Computed values

At the hybrid DFT (HSE06) level, Na21Sr2O(CN2)11(NH2) (space group P1, no. 1) shows a theoretical E_gap of 4.26 eV.